DFT results

## PaTh3La3O13 (space group R3m)
r2SCAN results
magnetization M: 0.0 μB per atom

## Y5B (space group R-3m)
r2SCAN results
V/N: 28 A^3/atom

## monoclinic GaTlSe2
r2SCAN results
formation enthalpy: -0.7 eV per atom

## Ag3(HSeO4)(SeO4) (space group P1)
r2SCAN results
ρ_calc: 4.94 g/cc
E_compound − E_competing phases: 28 meV/atom
E_coh: 3.33 eV per atom

## NiBi6Ca5O12Cl6 (space group Amm2)
r2SCAN results
calculated smallest direct band-gap energy E_g,dir: 1.77 eV

## NbMnSi (space group P-62m)
r2SCAN results
formation enthalpy: -0.6 eV per atom

## TiNi4P2 (space group P42/mnm), (211) surface
r2SCAN results
specific surface energy: 1.8 J/m2

## Al3Co4Ge (space group Im-3m)
r2SCAN results
bulk modulus: 189 GPa